At the rev-vdW-DF2 level, a van der Waals stack of 8 WSe2 monolayers in AbA BcB CaC AbA BcB CaC AbA BcB registry (registry given bottom first, anions in caps) (remark: not checked against measurements) shows an interlayer distance between the facing atomic planes of layers 7 and 8 from the bottom of 3.182 Å.